Simulation summary

SevenNet-0 (machine-learned potential) run on Zr3NbTi2Ge4 in Amm2 finished: volume = 18.3 Å³ per atom
PET-OMat-S (machine-learned potential) run on HfPt7 in I4/mmm finished: volume = 16.0 Å³ per atom